Simulation summary

According to RPBE on r2SCAN+rVV10 geometries, a shorted capacitor of wurtzite Al0.67Sc0.33N (0001) between Ti-ended TiN(111) electrodes (8 cation planes thick, ordered alloy with zigzag chains of the rarer cation, rock-salt TiN strained to fit the film, single domain, with Al in place of the metal of the electrode's first plane at its top interface) (remark: not checked against measurements; the electrode is strained by up to 5.6%; an interface reacted) has an average electron barrier of the two contacts, poled up minus poled down of 0.00 eV and an up-polarity energy with respect to down polarity of -1.26 J/m².